compound  space group  functional  result
ordered Y₂Mg₀.₅Zn₀.₅  P4/mmm, tetragonal  r2SCAN  main component Vzz of the EFG tensor at Mg -0.25 ×10²¹ V/m²; magnitude of the Mg quadrupole coupling constant 1.21 MHz; highest ν_NQR(Mg) 0.363 MHz; main component Vzz of the EFG tensor at Zn -1.08 ×10²¹ V/m²; magnitude of the Zn quadrupole coupling constant 3.18 MHz; highest ν_NQR(Zn) 0.954 MHz
Mg₂HgSe₃  Cc, monoclinic  r²SCAN+rVV10  main component Vzz of the EFG tensor at Hg -0.88 ×10²¹ V/m²; EFG asymmetry parameter η at the Hg site 0.99; magnitude of the Hg quadrupole coupling constant 8.23 MHz; highest ν_NQR(Hg) 4.74 MHz
Cs₂Cu₂IrO₆  R3̄m, rhombohedral  r²SCAN+U  main component Vzz of the EFG tensor at Ir -17.6 ×10²¹ V/m²; EFG asymmetry parameter η at the Ir site 0.00; magnitude of the Ir quadrupole coupling constant 347 MHz; highest ν_NQR(Ir) 174 MHz
Sr3MgZn3  Cmcm  r2SCAN  main component Vzz of the EFG tensor at Mg 1.19 ×10²¹ V/m²; EFG asymmetry parameter η at the Mg site 0.38; magnitude of the Mg quadrupole coupling constant 5.71 MHz; highest ν_NQR(Mg) 1.67 MHz